[PBEsol+D3] Sn₃SSe₅ (space group Cm, #8): mean electron effective mass = 0.32 electron masses
[PBE+D3(BJ)] MgCdI₄ (space group C2/m, #12): mean electron effective mass = 0.49 electron masses
[DFT-LDA] InGa₂Al₃P₆ (space group P31m, #157): mean electron effective mass = 0.30 electron masses
[r2SCAN meta-GGA] In₂TeSe (space group R3m, #160): mean electron effective mass = 0.07 electron masses
[DFT-LDA] Sn₂PtSSe₅ (space group Cm, #8), 2D sheet, 2 ML (remark: doubtful): mean electron effective mass = 0.62 electron masses
[DFT-LDA] MoSeTe (space group Cm, #8), 2D sheet, 2 ML (remark: doubtful): mean electron effective mass = 0.62 electron masses
[WC] Li₂TaNbN₄ (space group C2/m, #12) (remark: doubtful): mean electron effective mass = 0.47 electron masses
[PBE+D3(BJ)] Na₃PN₂O₆ (space group Imm2, #44): mean electron effective mass = 2.36 electron masses